DFT results

Q: What does HSE12s give for a neutral O vacancy (V_O) (next to 1 Mn, 1 Rh and 1 Te) in MnRh2TeO8 (P2/m, #10) (24-atom simulation cell)?
A: The net spin magnetisation per cell is 6 μ_B and the largest on-site spin moment is 3.498 μ_B.

Q: What does r2SCAN+rVV10 give for a Hg substitutional on Ag (Hg_Ag) in AgNCO (P21/m, #11) (sublattice concentration 1/8)?
A: The net spin magnetisation per cell is 1 μ_B and the largest on-site spin moment is 0.278 μ_B.

Task: estimate the HSE06+SOC result for a Mn substitutional on Cd (Mn_Cd) (next to 3 S and 3 Se) in PbCd4S3Se2 (C2/m, #12) (sublattice concentration 1/12).
Answer: net spin magnetisation per cell 4.997 μ_B, largest on-site spin moment 4.539 μ_B and maximum absolute local orbital moment 0.001 μ_B

Task: estimate the DFT (PBEsol) result for a neutral interstitial H atom (H_i) in RbNaIrF6 (P312, #149) (27-atom simulation cell).
Answer: net spin magnetisation per cell 2 μ_B and largest on-site spin moment 0.455 μ_B